[ωB97X-D3(BJ)] pre-reaction complex for the gas-phase abstraction reaction ScCl3 + GeH3 → ScCl2 + GeH3Cl, S = 1/2: entropy at 298 K and 1 bar relative to the separated reactants = -128.5 J/(mol K), Sc-Ge distance (additional bond between the two reactants) = 2.90 Å, Sc-Ge Mayer bond order (additional bond between the two reactants) = 0.44, total Hirshfeld charge on the first reactant's atoms = -0.24 e, net spin population on the first reactant's atoms = 0.33
[ωB97X-D3(BJ)] encounter complex in the gas-phase protolytic reaction of RhF6 with CH3CH2OH yielding Rh(CH3CH2O)F5 and HF, spin quartet: entropy at 298 K and 1 bar relative to the separated reactants = -125.6 J/(mol K), total Hirshfeld charge on the first reactant's atoms = -0.46 e, net spin population on the first reactant's atoms = 2.00
[ωB97X-D3(BJ)] reactant complex of the gas-phase ligand exchange Hf(N(CH3)2)4 + Zn(C2H5)2 → Hf(N(CH3)2)3(C2H5) + Zn(N(CH3)2)(C2H5), singlet state: entropy at 298 K and 1 bar relative to the separated reactants = -210.2 J/(mol K), total Hirshfeld charge on the first reactant's atoms = 0.13 e
[ωB97X-D3(BJ)] reactant complex of Nb(N(CH3)2)5 + OH → Nb(CH3NCH2)(N(CH3)2)4 + H2O (gas-phase abstraction), S = 1/2: entropy at 298 K and 1 bar relative to the separated reactants = -137.9 J/(mol K), Nb-O distance (additional bond between the two reactants) = 2.00 Å, Nb-O Mayer bond order (additional bond between the two reactants) = 1.06, total Hirshfeld charge on the first reactant's atoms = 0.24 e, net spin population on the first reactant's atoms = 1.00
[ωB97X-D3(BJ)] post-reaction complex of the gas-phase protolysis Sc(N(CH3)2)3 + HCOOH → Sc(N(CH3)2)2(HCOO) + HN(CH3)2, singlet state: entropy at 298 K and 1 bar relative to the separated reactants = -164.1 J/(mol K), total Hirshfeld charge on the first reactant's atoms = 0.17 e
[ωB97X-D3(BJ)] the reactant complex of the gas-phase insertion TaF5 + SiHCl → Ta(SiHClF)F4, singlet: entropy at 298 K and 1 bar relative to the separated reactants = -159.3 J/(mol K), Ta-Cl distance (additional bond between the two reactants) = 2.50 Å, Ta-Cl Mayer bond order (additional bond between the two reactants) = 0.60, total Hirshfeld charge on the first reactant's atoms = -0.04 e
[ωB97X-D3(BJ)] SiH2ICH2CH3···Al(C2H5)2I product complex formed by gas-phase ligand exchange between SiH2I2 and Al(C2H5)3, singlet state: entropy at 298 K and 1 bar relative to the separated reactants = -180.9 J/(mol K), I-Al distance (additional bond between the two reactants) = 2.81 Å, I-Al Mayer bond order (additional bond between the two reactants) = 0.42, total Hirshfeld charge on the first reactant's atoms = 0.06 e
[ωB97X-D3(BJ)] the product complex of the gas-phase protolysis MoHCl3 + H2 → MoH2Cl2 + HCl, triplet: entropy at 298 K and 1 bar relative to the separated reactants = -94.4 J/(mol K), total Hirshfeld charge on the first reactant's atoms = -0.03 e, net spin population on the first reactant's atoms = 1.98
[ωB97X-D3(BJ)] encounter complex in the gas-phase protolytic reaction of W(OH)2Cl4 with H2O yielding W(OH)3Cl3 and HCl, singlet state: entropy at 298 K and 1 bar relative to the separated reactants = -125.1 J/(mol K), H-O distance (additional bond between the two reactants) = 1.55 Å, H-O Mayer bond order (additional bond between the two reactants) = 0.20, total Hirshfeld charge on the first reactant's atoms = -0.13 e
[ωB97X-D3(BJ)] product complex of the gas-phase protolysis Nb((CH3)3CN)(N(CH3)2)3 + H2O2 → Nb((CH3)3CN)(N(CH3)2)2(OOH) + HN(CH3)2, singlet state: entropy at 298 K and 1 bar relative to the separated reactants = -162.5 J/(mol K), N-H distance (additional bond between the two reactants) = 1.66 Å, N-H Mayer bond order (additional bond between the two reactants) = 0.15, total Hirshfeld charge on the first reactant's atoms = 0.20 e
[ωB97X-D3(BJ)] reactant complex of the gas-phase ligand exchange Ti(CH3)2Cp2 + AlCl3 → Ti(CH3)Cp2Cl + Al(CH3)Cl2, singlet state: entropy at 298 K and 1 bar relative to the separated reactants = -165.8 J/(mol K), H-Al distance (additional bond between the two reactants) = 2.12 Å, H-Al Mayer bond order (additional bond between the two reactants) = 0.13, total Hirshfeld charge on the first reactant's atoms = 0.39 e
[ωB97X-D3(BJ)] reactant complex of the gas-phase abstraction Ti(CH3)2Cp2 + CH3 → Ti(CH2)(CH3)Cp2 + CH4, S = 1/2: entropy at 298 K and 1 bar relative to the separated reactants = -94.8 J/(mol K), total Hirshfeld charge on the first reactant's atoms = -0.02 e, net spin population on the first reactant's atoms = 0.03
[ωB97X-D3(BJ)] pre-reaction complex for the gas-phase abstraction reaction Ta(CH3)3Cl2 + CF3 → Ta(CH2)(CH3)2Cl2 + CHF3, S = 1/2: entropy at 298 K and 1 bar relative to the separated reactants = -142.0 J/(mol K), total Hirshfeld charge on the first reactant's atoms = -0.06 e, net spin population on the first reactant's atoms = 0.07
[ωB97X-D3(BJ)] reactant complex (RC) for Sc(N(CH3)2)3 + Cl → Sc(CH3NCH2)(N(CH3)2)2 + HCl, a gas-phase abstraction, S = 1/2: entropy at 298 K and 1 bar relative to the separated reactants = -107.3 J/(mol K), Sc-Cl distance (additional bond between the two reactants) = 2.37 Å, Sc-Cl Mayer bond order (additional bond between the two reactants) = 0.95, total Hirshfeld charge on the first reactant's atoms = 0.34 e, net spin population on the first reactant's atoms = 1.00
[ωB97X-D3(BJ)] reactant-side complex (gas-phase ligand exchange, WH(O)2Cl + BH3 → WH2(O)2 + BH2Cl), singlet state: entropy at 298 K and 1 bar relative to the separated reactants = -154.9 J/(mol K), W-B distance (additional bond between the two reactants) = 2.21 Å, W-B Mayer bond order (additional bond between the two reactants) = 0.53, W-H distance (additional bond between the two reactants) = 2.14 Å, W-H Mayer bond order (additional bond between the two reactants) = 0.18, H-B distance (additional bond between the two reactants) = 1.29 Å
[ωB97X-D3(BJ)] Rh(CH3)Cl2···Ga(CH3)2Cl product complex formed by gas-phase ligand exchange between RhCl3 and Ga(CH3)3, singlet state (remark: a ground state's spin is unsure): entropy at 298 K and 1 bar relative to the separated reactants = -192.4 J/(mol K)